DFT results

freestanding (11-20)-oriented film of wurtzite AlN (P63mc, 10 cation layers thick), with 3 adsorbed H2O per face in a 27 Å² surface unit cell by r2SCAN+rVV10 (remark: not checked against measurements) -> CN_eff (cation layer 1 from the surface, two-face average) 3.8, CN_eff (cation layer 2 from the surface, two-face average) 3.9, CN_eff (cation layer 3 from the surface, two-face average) 4.0, CN_eff (cation layer 4 from the surface, two-face average) 4.0, CN_eff (cation layer 5 from the surface, two-face average) 4.0
reaction Rh(C2H4)2Cp(g) + Al(CH3)3(g) + 20/17 H2(g) → RhAl(s) + 19/17 CpH(g) + 2 C2H4(g) + 41/17 CH4(g) by CCSD(T) with measured sublimation enthalpies and rev-vdW-DF2's formation energy of the solid -> reaction enthalpy at 298 K -3.06 eV
orthorhombic HfSi2 in Cmcm, Si_Hf-V_Hf pair by PBEsol + transition-state theory with r2SCAN vibrations (remark: the same calculation in r2SCAN missed its lab check on diffusion in compounds; a lower path may exist) -> log10(D_defect,a / cm² s⁻¹) at 300 °C -33.5
diamond cubic Si in Fd-3m, Al on Si's site next to interstitial Cr, charge +1, spin 2, about Cs symmetry, nucleus: Si with 4 Si at 2.33 to 2.42 Å and 1 Cr at 2.53 Å, 2.53 Å from the atom with the most spin, mean of 2 alike by HSE06 -> local spin population from Voronoi analysis 0.051 electrons, spin-up minus spin-down s occupation in the atom's PAW sphere -0.003 electrons, integrated p spin density inside the atomic PAW sphere 0.004 electrons, integrated d spin density inside the atomic PAW sphere 0.007 electrons
amorphous phase of CuAl, amorphized by a melt-quench cycle by r2SCAN on PBEsol geometries (remark: a learned potential made the glass) -> approximate fractional Cu character of the projected DOS at εF 73 %, approximate fractional Al character of the projected DOS at εF 27 %
amorphous SiO2 surface bearing 4.1 OH groups per nm², reaction O-H* + O-HfBr3* → (O)2HfBr2* + HBr (later ligand exchange; following O-H* + HfBr4 → O-HfBr3* + HBr; the grafted Hf is bonded to one O and one OH of the surface), cell cross-section 1.45 nm² parallel to the surface by rev-vdW-DF2//r2SCAN+rVV10 (remark: not checked against measurements; one patch of a glass that a learned potential made) -> ΔE_rxn (separated products) 0.74 eV, reaction energy to separated products at the most favourable site found 0.60 eV, energy of reaction to the adsorbed products (desorption not included) 0.38 eV, energy needed to release the adsorbed product into the gas phase 0.35 eV
gaseous Sn(OtBu)3, name: tris(tert-butoxo)tin by ωB97M-V without VV10//ωB97X-D3(BJ) -> permanent dipole moment (PDM) 0.70 D
Br-substituted hydroxylated β-Ga2O3(010) (8.7 OH/nm² replaced, out of 5.8 terminal and 5.8 bridging OH/nm²), reaction OH(surface) + 1/2 Br2(g) → Br(surface) + 1/2 O2(g) + 1/2 H2(g), simulation cell with a 1.37 nm² cross-section parallel to the surface by rev-vdW-DF2//r2SCAN+rVV10 (remark: not checked against measurements; a rebuilt layer, which a real surface needn't reach) -> integral reaction energy at this coverage, averaged from zero coverage 1.75 eV
cubic Y2O3, interstitial ruthenium atom, Δμi = 0 for all elements, relative to the elemental phases by HSE06 (remark: a lower state may be missing; an unsure finite-size correction; a hybrid suits this metal reservoir poorly; not checked against measurements) -> defect formation energy at the valence band maximum (q = +5) -5.06 eV
a-Si3N4 with 4.3 NH2/nm² and 4.3 NH/nm², CF3C2H4SH adsorbed, cell footprint 1.16 nm² by transition-state theory on r2SCAN+rVV10 (remark: not checked against measurements; one patch of a glass that a learned potential made; the slab has a lower form) -> activation energy of non-dissociative desorption at 250 °C (Arrhenius) 0.69 eV, log10 of the frequency factor for molecular desorption in s⁻¹ at 250 °C 17.6, log10 of the rate coefficient for molecular desorption in s⁻¹ at 150 °C 9.3, log10 of the rate coefficient for molecular desorption in s⁻¹ at 250 °C 10.9, log10 of the rate coefficient for molecular desorption in s⁻¹ at 350 °C 12.0, log10 of the rate coefficient for molecular desorption in s⁻¹ at 450 °C 12.7
bilayer of WSSe (S-W-Se from the bottom) sliding from AbA BcB to AbA CaC stacking, bottom-up stacking notation, uppercase anions by rev-vdW-DF2 (remark: not checked against measurements) -> cell parameter a (kept at the isolated-layer value) 3.234 angstrom, change in the electrostatic potential step (top vacuum minus bottom vacuum) 117.5 mV, switchable out-of-plane polarization P_2D (half the absolute change in dipole per area) 0.520 pC/m
ring-opening step cyclo[CHCHCHCHCHCHCHCH]* → CHCHCHCHCHCHCHCH* on the Cu(111) surface by rev-vdW-DF2 (remark: not checked against measurements) -> energy of reaction with all species adsorbed separately 1.15 eV